| crystal | space group | theory | frequency of the lowest Γ-point optical mode (negative values denote imaginary frequencies) [cm⁻¹] |
|---|---|---|---|
| orthorhombic As2 Hf1 S2 Zr1 | Imm2 | PET-MAD-S 1.6 (machine-learned potential) | 99.20 |